DFT results

Calculations on the (101) surface plane of tantalum niobium silicide (TaNb4Si3) [I4/mcm, no. 140] (d_slab = 9.0 Å) with r2SCAN+SOC (remark: doubtful: it includes the strain energy of another functional's geometry) yield a surface formation energy of 2.30 J/m^2. Calculations on CaMgIn intermetallic [P4/nmm, no. 129] with PBEsol yield a V/N of 27.2 Å³ per atom. Calculations on Zr substituting for Cu (site 1 of 2) in Cu2ZnSnS4 [I-4] (1 in 8) with r2SCAN yield a ΔE_sub of 0.02 eV. Calculations on AgClBr2 [C2/m, no. 12] with GFN1-xTB (tight binding) yield a V/N of 29.2 Å³ per atom. Calculations on a neutral vacant nickel site (4-fold site) in iridium nickel germanide (IrNi3Ge2) [Pmc21, no. 26] (24 atoms per supercell) with r2SCAN yield a mean radial displacement of the defect's first coordination shell (positive outward) of -0.113 Å and a largest displacement of a host atom of 0.141 Å. Calculations on Sn substituting for In (site 4 of 6) in Au5Ag2In6Sb2 [P1] (1 in 12) with WC yield a DOS near E_F (about ±0.4 eV) of 0.326 states/eV per atom. Calculations on the (101) surface plane of YNi2Cu4 intermetallic [I4/mmm, no. 139] (d_slab = 7.6 Å) with r2SCAN yield a WF of 4.62 eV. Calculations on a neutral vacant tungsten site (8-fold site) in tungsten boride (W2B3) [Imm2, no. 44] (25-atom supercell, B-rich conditions) with PBEsol yield an E_form of 2.94 eV. Calculations on γ-tungsten trioxide with RS-DDH yield a theoretical largest energy gap near the Fermi level of 3.306 eV and a theoretical ε(lowest unoccupied) − ε(highest occupied) of 3.306 eV. Measurements on WO3 (P21/c) find a band gap of 2.8 eV (approximate). With HSE06, we obtain for the (110) surface plane of ScHfIrPd intermetallic [F-43m, no. 216] (d_slab = 11.5 Å) a theoretical E_gap of 0.00 eV. Calculations on the (110) surface plane of calcium chromium oxide (Ca2Cr3O8) [C2/m, no. 12] (d_slab = 5.1 Å) with HSE06 (remark: doubtful: the run may have ended in a false, metastable or unconverged electronic or spin state) yield a WF of 5.57 eV. Calculations on neutral antisite strontium on the palladium sublattice (site 1 of 4) in Sr2Pd3AsP2 [Immm, no. 71] (pure-element reservoirs, 32-atom supercell) with rev-vdW-DF2 (remark: doubtful: it includes the strain energy of another functional's geometry) yield an E_form of 0.92 eV. Calculations on PdNi2Sn4 intermetallic [C2/m, no. 12] with r2SCAN+rVV10 yield a V/N of 18.5 Å³ per atom. Calculations on CoPt3Cu4 intermetallic [C2, no. 5] with r2SCAN yield a net spin moment of 0.30 μ_B/atom. Calculations on Ru substituting for Ir in IrO2 [P42/mnm] (1 in 8) with TPSS yield a DOS near E_F (about ±0.4 eV) of 0.478 states/eV per atom. With HSE06, we obtain for Ta2Co intermetallic [I4/mcm, no. 140] a theoretical E_gap of 0.00 eV. Experiment gives it a band gap of 0 eV (C16, a metal, no gap). With PBEsol, we obtain for SnGe2Si13 [P-42m, no. 111] a theoretical largest energy gap near the Fermi level of 0.201 eV and a theoretical ε(lowest unoccupied) − ε(highest occupied) of 0.201 eV. With MACE-MPA-0 (machine-learned potential), we obtain for the (10-10) surface plane of Sc2ZnAl3 intermetallic [P63/mmc, no. 194] (d_slab = 13.8 Å) a surface formation energy of 1.39 J/m^2. Calculations on the (101) surface plane of Nb4VGa3 intermetallic [I4/mcm, no. 140] (d_slab = 4.4 Å) with HSE06 yield a WF of 3.86 eV. With HISS, we obtain for a β-cobalt pyroarsenate(110) slab (d_slab = 14.9 Å) (remark: doubtful: the cells may differ in a second way, such as a distortion that only some of them made, so their differences needn't come from the stated change) an IP of 8.73 eV. With r2SCAN+SOC, we obtain for the (110) surface of Sc2CrF8 [C2/m] (5.1 Å film) an electron affinity χ of 4.05 eV. With HSE06, we obtain for RuIrCo3 intermetallic [Imm2, no. 44] a net spin moment of 1.73 μ_B/atom. Calculations on a Li2PbGeSe4(100) slab [I-42m, no. 121] (d_slab = 6.8 Å) with HSE06 yield a theoretical E_g (direct) of 2.518 eV. With r2SCAN, we obtain for an YPo(001) slab [Fm-3m, no. 225] (d_slab = 15.6 Å) a theoretical E_gap of 0.00 eV. Calculations on MgIrGe [P-62m] with TPSS yield a DOS near E_F (about ±0.4 eV) of 0.330 states/eV per atom. With vdW-DF2, we obtain for La substituting for Ba (12-fold site) in BaGe3 [I4/mmm] (1 in 8) (remark: doubtful: it includes the strain energy of another functional's geometry) a ΔE_sub of -0.39 eV. Calculations on the (110) surface of YPtGa4 [Cmcm] (4.1 Å film) with HSE06 yield a theoretical E_gap of 0.00 eV. With LDA, we obtain for the (010) surface plane of NiCu4Al2 intermetallic [Cm, no. 8] (d_slab = 7.1 Å) a DOS near E_F (about ±0.2 eV) of 0.375 states/eV per atom. With PBEsol, we obtain for the (100) surface of Cd4SnSe5 [I4/mmm] (8.1 Å film) an electron affinity χ of 4.24 eV. Calculations on rubidium incorporated on the strontium sublattice (10-fold site) in strontium titanium oxide (Sr3TiO5) [I4/mcm, no. 140] (1 out of 12) with r2SCAN yield a ΔE_sub of 3.72 eV. With r2SCAN, we obtain for Cs2RhF4Cl2 [I4/mmm] an a-axis length of 7.018 Å and a length of lattice vector c of 8.476 Å. With LDA, we obtain for the neutral hydrogen interstitial in RuNi6Zn intermetallic [P4/mmm, no. 123] (pure-element reservoirs, 32-atom supercell) (remark: doubtful: it includes the strain energy of another functional's geometry) an E_form of -0.66 eV.